{"compound": "Rh2Ni", "space_group": "C2/m, No. 12", "method": "SevenNet-0 (machine-learned potential)", "frequency of the lowest Γ-point optical mode (negative values denote imaginary frequencies) [cm⁻¹]": 101.5}
{"compound": "K2CAs2", "space_group": "C2/m, No. 12", "method": "MACE-MPA-0 (machine-learned potential)", "frequency of the lowest Γ-point optical mode (negative values denote imaginary frequencies) [cm⁻¹]": 22.13}
{"compound": "BaB2F8", "space_group": "P-3m1", "method": "DD-r²SCANH", "computed band gap [eV]": 13.95}
{"compound": "Mg3Be2Se3Te2", "space_group": "R3m, No. 160", "system": "pressure: 4 GPa", "method": "r²SCAN", "remark": "doubtful: the gap is so narrow that the bands may be crossed or inverted", "computed band gap [eV]": 0.02}